Computed values

Compound & Symmetry & System & Method & Electron band mass [m_e] \\
\hline
HfSnPt₂S₈ & C2/m, no. 12 & - & DFT (PBEsol) & 0.36 \\
GaAl₃O₆ & R3, no. 146 & - & DFT (PBEsol) & 0.38 \\
cubic perovskite CaHfO₃ & Pm3̄m, no. 221 & - & DFT (PBE) & 0.51 \\
ScAl3O6 & R32 & R32 order with 50% unlike pairs & DFT (PBEsol) & 2.31 \\